Computed values

crystal  symmetry  system  theory  remark  result
trigonal La2Au2SbP  P3m1  -  AM05  -  density of states within about 0.2 eV of the Fermi level 0.480 states/eV per atom
tetragonal V8Ir  I4/mmm  -  optB88-vdW  -  density of states within about 0.2 eV of the Fermi level 1.135 states/eV per atom
monoclinic Al2B2N2SbAs  Cm  -  DFT-PBEsol  -  density of states within about 0.2 eV of the Fermi level 0.046 states/eV per atom; shear modulus (Hill average) 83.80 GPa; Young's modulus (Hill average) 207.7 GPa; Poisson's ratio (Hill average) 0.239; longitudinal speed of sound in a polycrystal 7.230 km/s; transverse speed of sound in a polycrystal 4.234 km/s
monoclinic InBiS2  P2/c  -  optB86b-vdW  -  density of states within about 0.2 eV of the Fermi level 0.139 states/eV per atom
cubic Mn2RhIn  F-43m  fixed Mn2CoIn cell  DFT-HSE06  -  density of states within about 0.2 eV of the Fermi level 0.330 states/eV per atom; spin polarisation near the Fermi level 4.93 %; largest spin moment on one atom 4.357 μB
trigonal ordered Sn0.5Ge1.5C  P3m1  under an applied pressure of 5 GPa  DFT-r2SCAN  -  density of states within about 0.2 eV of the Fermi level 0.128 states/eV per atom
hexagonal YZnGa  P63mc  under an applied pressure of 12 GPa  DFT (LDA)  -  density of states within about 0.2 eV of the Fermi level 0.145 states/eV per atom
tetragonal ZrTaSi  P4/nmm  -  TM  doubtful  density of states within about 0.2 eV of the Fermi level 0.388 states/eV per atom
tetragonal ScTiCu4SiAl  P4/mmm  -  DFT-r2SCAN  -  density of states within about 0.2 eV of the Fermi level 0.331 states/eV per atom
cubic CuAl7  Fm-3m  fixed AgAl7 cell  DFT-PBEsol  doubtful  density of states within about 0.2 eV of the Fermi level 0.330 states/eV per atom
orthorhombic TaRuNiCu  Pmmm  ε_biax = -2.4% in the (001) plane  LAK  -  density of states within about 0.2 eV of the Fermi level 0.173 states/eV per atom; mean Fermi velocity 4.393 10⁵ m/s
CaAl3Ge  Cm  on the lattice of CaGa3Ge  DFT-PBEsol  -  density of states within about 0.2 eV of the Fermi level 0.299 states/eV per atom; Drude plasma energy (mean over directions) 4.654 eV; resistivity times mean free path, ρλ (mean over directions) 18.95 10⁻¹⁶ Ω m²
tetragonal MoWO5  I4mm  -  optB88-vdW+U  -  density of states within about 0.2 eV of the Fermi level 0.414 states/eV per atom
YScCu6  P4/mmm  on the lattice of YScZn6  revTPSS  -  density of states within about 0.2 eV of the Fermi level 0.631 states/eV per atom
tetragonal TaCuSi2  P4/nmm  fixed HfCuSi2 cell  DFT-HSE06  -  density of states within about 0.2 eV of the Fermi level 0.187 states/eV per atom
tetragonal LaAg2Si2  I4/mmm  -  DFT (LDA)  -  density of states within about 0.2 eV of the Fermi level 0.258 states/eV per atom
tetragonal BaScAl  P4/nmm  fixed BaScSn cell  DFT-r2SCAN  -  density of states within about 0.2 eV of the Fermi level 0.454 states/eV per atom
TiCu2Ga  P4/mmm  -  TM  -  density of states within about 0.2 eV of the Fermi level 0.968 states/eV per atom; mean Fermi velocity 3.227 10⁵ m/s; energy relative to the Fm-3m structure 103.5 meV/atom
tetragonal Hg2GeSiBi4  I-4  -  DFT-PBEsol  -  density of states within about 0.2 eV of the Fermi level 0.175 states/eV per atom
hexagonal niobium diarsenide  P6422  -  v2-sregTM  -  density of states within about 0.2 eV of the Fermi level 0.531 states/eV per atom
hexagonal Zr2Mo3N5  P-6m2  -  DFT-r2SCAN  -  density of states within about 0.2 eV of the Fermi level 0.438 states/eV per atom
tetragonal TaZrCrRu  P4mm  -  BEEF-vdW  -  density of states within about 0.2 eV of the Fermi level 0.674 states/eV per atom; mean Fermi velocity 4.029 10⁵ m/s; spin polarisation near the Fermi level -28.15 %; largest spin moment on one atom 0.753 μB
tetragonal BeCu2GeTe4  I-42m  -  mBEEF  -  density of states within about 0.2 eV of the Fermi level 0.109 states/eV per atom
tetragonal Ba2CuAuO4  P4/mmm  -  optB86b-vdW  -  density of states within about 0.2 eV of the Fermi level 0.762 states/eV per atom; largest spin moment on one atom 0.000 μB
tetragonal YCuNiP2  I-4m2  -  BLYP  -  density of states within about 0.2 eV of the Fermi level 0.477 states/eV per atom
InNbCu4  F-43m  -  DFT-r2SCAN  doubtful  density of states within about 0.2 eV of the Fermi level 0.511 states/eV per atom; largest spin moment on one atom 1.407 μB
tetragonal LaZn3Al  I4mm  -  DFT-HSE06  -  density of states within about 0.2 eV of the Fermi level 0.346 states/eV per atom
trigonal Zr2S2SeTe  P3m1  ε_biax = +1% in the (0001) plane  OFR2  -  density of states within about 0.2 eV of the Fermi level 0.244 states/eV per atom
tetragonal HfPdCuSi2  I-4m2  -  r2SCAN-L  -  density of states within about 0.2 eV of the Fermi level 0.272 states/eV per atom
trigonal TaZr2S5Se  P3m1  fixed TaMo2S5Se cell  BEEF-vdW  -  density of states within about 0.2 eV of the Fermi level 0.570 states/eV per atom
ZrPtCuSn  F-43m  -  DFT-r2SCAN  -  density of states within about 0.2 eV of the Fermi level 0.357 states/eV per atom; mean Fermi velocity 6.265 10⁵ m/s
ZrTaNb2N4  P3m1  -  DFT (LDA)  -  density of states within about 0.2 eV of the Fermi level 0.208 states/eV per atom